Simulation summary

Q: What does r2SCAN+rVV10 with HSE06 band edges give for P42/mmc PtS(100) on Immm Sr2PdO3(001)?
A: The barrier height for holes going from PtS to Sr₂PdO₃ is 0.472 eV and the barrier height for electrons going from Sr₂PdO₃ to PtS is 0.00861 eV.

Task: estimate the r2SCAN+rVV10 result for hexagonal NiSb(101̄0) deposited on cubic LaAlO₃(110), coincidence cell 2 (remark: this method failed a lab check: work of separation).
Answer: interfacial work of separation 0.519 J m⁻²

Task: estimate the r2SCAN+rVV10 result for P-6m2 WN(0001) on I4/mmm In(101).
Answer: interfacial work of separation 3.22 J m⁻², shortest distance across the interface 2.71 Å and interfacial contact potential 1.27 eV

Q: What does r2SCAN+rVV10 give for orthorhombic Cu₂GeTe₃(010) deposited on monoclinic HfSe₃(001)?
A: The shortest distance across the interface is 3.48 Å and the interfacial dipole is -0.225 eV.

Q: What does r2SCAN+rVV10 give for F-43m CdSe(100) on P212121 As2O5(100)?
A: The shortest distance across the interface is 2.08 Å.

Q: What does HSE06 + SOC give for Si0.5Ge0.5/Ge on Si0.6875Ge0.3125(001)?
A: The barrier height for electrons going from Si₀.₅Ge₀.₅ to Ge is 0.213 eV, the barrier height for holes going from Si₀.₅Ge₀.₅ to Ge is -0.530 eV, the calculated Eg(Si₀.₅Ge₀.₅) is 0.933 eV and the calculated Eg(Ge) is 0.616 eV.

Q: What does r2SCAN give for FeZn in P4/mmm?
A: The maximum on-site magnetic moment is 2.73 μB, the saturation magnetic polarisation Js is 1.17 T, the magnitude of the spin polarization at the Fermi level is 38 % and the energy of the lowest non-ferromagnetic order relative to the ferromagnetic state is 49 meV per magnetic atom.

Q: What does r2SCAN+rVV10 give for tetragonal Ta₂Ni(211) deposited on monoclinic AlGa₃N₄(010) [wurtzite (11-20)]?
A: The shortest distance across the interface is 1.89 Å and the interfacial dipole is 0.388 eV.

Q: What does HSE06 + SOC give for Si₀.₆₈₇₅Ge₀.₃₁₂₅/Si₀.₇₁₈₇₅Ge₀.₂₈₁₂₅ (substrate: Si(110))?
A: The barrier height for electrons going from Si₀.₆₈₇₅Ge₀.₃₁₂₅ to Si₀.₇₁₈₇₅Ge₀.₂₈₁₂₅ is -0.00534 eV, the barrier height for holes going from Si₀.₆₈₇₅Ge₀.₃₁₂₅ to Si₀.₇₁₈₇₅Ge₀.₂₈₁₂₅ is 0.0336 eV, the calculated Eg(Si₀.₆₈₇₅Ge₀.₃₁₂₅) is 0.848 eV and the calculated Eg(Si₀.₇₁₈₇₅Ge₀.₂₈₁₂₅) is 0.876 eV.

Task: estimate the r2SCAN+rVV10 result for β-MoTe₂(001) deposited on cubic HfC(100), coincidence cell 2.
Answer: interfacial work of separation 0.518 J m⁻², shortest distance across the interface 3.04 Å and interfacial contact potential 0.403 eV

Task: estimate the r2SCAN+rVV10 result for body-centered cubic Nb(110) deposited on monoclinic Pb₂O₃(100).
Answer: shortest distance across the interface 1.99 Å and interfacial dipole 0.0937 eV

Q: What does r2SCAN+rVV10 with HSE06 band edges give for a cubic TiN(100)/orthorhombic Rb₂PtS₂(011) Schottky contact (remark: this method failed a lab check: a barrier's change between two metals on one substrate)?
A: The n-type Schottky barrier height is 0.592 eV and the p-type Schottky barrier height is 1.82 eV.